crystal; space group; case; method; remark; configurational energy relative to the ordered C2 structure containing 75% unlike pairs [meV atom⁻¹]
ordered Ge0.5Si0.5O2; P1; P1 order with 25% unlike pairs; PBEsol+D3(BJ); doubtful: it includes the strain energy of another functional's geometry; -7.738